First-principles data

Task: estimate the PBEsol result for a neutral fluorine vacancy (6-fold site) in Cs2KZrOF5 (space group I4mm) (30-atom cell).
Answer: calculated electronic gap between occupied and empty levels 0.000 eV